First-principles data

Formula; Space group; System; Functional; Remark; Energy of the overall reaction per atom removed [eV]
(100)-oriented HfF4 surface; -; reaction Hf* + 4 F* + 4 C2H6(g) → Hf vacancy + Hf(C2H5)4(g) + 4 HF(g) at a top Hf atom (originally bonded to 6 F), A = 1.52 nm² per surface cell; RPBE//r2SCAN+rVV10; r2SCAN+rVV10 missed its lab check on which materials etch; 10.95
pristine amorphous Al2O3 surface; -; reaction Al* + 3 HCl(g) + 2 NH3(g) → Al vacancy holding 3 H + AlCl3(NH3)2(g) at a top Al atom (originally bonded to 3 O), A = 1.11 nm² per surface cell; r2SCAN+rVV10; "not checked against measurements; one patch of a glass that a learned potential made"; -4.81
α-AlF3(01-12) with one extra AlF3 formula unit; -; reaction Al* + 3 F* + 3 HI(g) → AlI3(g) + 3 HF(g) at the added Al atom (originally bonded to 5 F), A = 1.92 nm² per surface cell; r2SCAN+rVV10; this method missed its lab check on which materials etch; 4.47
bulk ZrF4; C2/c; etch reaction ZrF4(s) + H2(g) → ZrHF3(g) + HF(g); RPBE//r2SCAN+rVV10; only r2SCAN+rVV10 has a lab check's verdict; 2.48
amorphous HfO2 with 6.7 F per nm²; -; reaction Hf* + 4 F* + 2 C2H6(g) → Hf vacancy + HfF2(C2H5)2(g) + 2 HF(g) at a top Hf atom (originally bonded to 5 F and 1 O), 1.19 nm² cell; rev-vdW-DF2//r2SCAN+rVV10; "r2SCAN+rVV10 missed its lab check on which materials etch; one patch of a glass that a learned potential made; the surface is metastable, as it has a lower form"; 8.12
β-Ga2O3(010) slab with a fluorinated surface holding 11.6 F per nm²; -; reaction Ga* + 3 F* + 3 Hacac(g) → Ga vacancy + Ga(acac)3(g) + 3 HF(g) at a top Ga atom (originally bonded to 3 F and 2 O), A = 1.37 nm² per surface cell; HSE06-D3(BJ)//r2SCAN+rVV10; "r2SCAN+rVV10 missed its lab check on which materials etch; the surface is metastable, as it has a lower form"; 3.19
InF3(01-12); -; reaction In* + 3 F* + pyridine(g) → In vacancy + InF3(py)(g) (py = pyridine) at a top In atom (originally bonded to 6 F), 1.17 nm² cell; r2SCAN+rVV10; not checked against measurements; 3.39
(10-14)-oriented NiCl2 surface; -; reaction Ni* + 2 Cl* + 2 Hhfac(g) → Ni vacancy + Ni(hfac)2(g) + 2 HCl(g) at a top Ni atom (originally bonded to 5 Cl), A = 1.44 nm² per surface cell; r2SCAN+rVV10; "this method missed its lab check on which materials etch; a structure isn't fully relaxed; another spin state is close in energy"; 2.49
ScF3(100) at its fivefold site; -; reaction Sc* + 3 F* + 2 Al(CH3)3(g) → Sc vacancy + ScF(CH3)2(g) + 2 AlF(CH3)2(g) at a top Sc atom (originally bonded to 5 F), 1.62 nm² cell; HSE06-D3(BJ)//r2SCAN+rVV10; "r2SCAN+rVV10 missed its lab check on which materials etch; the vacancy's form may be peculiar to r2SCAN+rVV10"; 6.88
HfF4 in its bulk form; C2/c; etch reaction HfF4(s) + Hacnac(g) → HfF3(acnac)(g) + HF(g) (acnac = 4-iminopent-2-en-2-olate); RPBE//r2SCAN+rVV10; only r2SCAN+rVV10 has a lab check's verdict; 0.59
bare bixbyite In2O3(111); -; reaction In* + 3 HCl(g) + 2 THF(g) → In vacancy holding 3 H + InCl3(THF)2(g) at a top In atom (originally bonded to 5 O), 1.78 nm² cell; HSE06-D3(BJ)//r2SCAN+rVV10; not checked against measurements; -3.26
(01-12) GaF3 at the fivefold site; -; reaction Ga* + 3 F* + 2 HCOOH(g) → Ga vacancy + GaF(HCOO)2(g) + 2 HF(g) at a top Ga atom (originally bonded to 5 F), A = 2.01 nm² per surface cell; r2SCAN+rVV10; this method missed its lab check on which materials etch; 4.14